First-principles data

Calculations on monoclinic Bi2SeS3 (Cm, monoclinic) with r2SCAN+D3(BJ) (remark: doubtful) yield an electron effective mass of 0.39 m_e.
With DFT-HSE06, we obtain for Zn2Ge2SbP3 (C2) an electron effective mass of 0.15 m_e.
With mBEEF, we obtain for monoclinic InGa2BAs4 (Cm, monoclinic) (remark: doubtful: the gap is so narrow that the bands may be inverted) an electron effective mass of 0.05 m_e.
Calculations on trigonal YScCu2O4 (P-3m1, trigonal) with DFT (LDA) yield an electron effective mass of 0.95 m_e.
With DFT-r2SCAN, we obtain for orthorhombic Pb2Ge5Se5Te2 (Imm2, orthorhombic) an electron effective mass of 0.18 m_e.
Calculations on CsRbCdSnTe4 (I222) with DFT (LDA) yield an electron effective mass of 0.37 m_e.
Calculations on monoclinic SrCaU2O8 (P2/m, monoclinic) with DFT-HSE06 (remark: doubtful) yield an electron effective mass of 3.19 m_e.
With HSE06+D3, we obtain for an atomically thin sheet of monoclinic MgVI4 (P2/m, monoclinic) (layer count 1) an electron effective mass of 0.34 m_e.